Simulation summary

amorphous AlOF (a-AlOF), ligand transfer F* + Si(CH3)4 → CH3* + SiF(CH3)3, which hands CH3 to a top Al atom (originally bonded to 4 F and 2 O), periodic surface cell, 1.39 nm² in area | r2SCAN+rVV10 (remark: one site of one small amorphous model; the ligand ends on another atom; the starting site has a lower form) | product C-Al separation across the intended bond: 2.87 Å